Simulation summary

We ran r²SCAN+rVV10 on the reaction Si-H + CH3OH → Si-OCH3 + H2 of one molecule with one Si-H bond in a-SiC:H (42 at.% H, Si$_{40}$C$_{44}$H$_{60}$) (at one 1.5 Å bond picked for a low transition state and for a low product, with the attacked Si bonded to 1 H and 3 C, and the leaving H to 1 Si, in the product) (remark: the glass is a bond-switching model) and found that its distance from the molecule-derived O to the attacked Si site is 1.66 Å.